Simulation summary

AuPS2 [Pm], +2% biaxial strain in the (100) plane by HSE06+D3 → calculated smallest direct gap 1.575 eV, energy relative to the unstrained cell 7.380 meV/atom, mean in-plane stress, positive in tension 2.345 GPa